RhAg$_7$ (No. 225) by HISS → volume 17.0 Å³ per atom
PdNi$_6$ (No. 166) by r²SCAN-L (remark: doubtful: it includes the strain energy of another functional's geometry) → formation energy per atom 0.06 eV per atom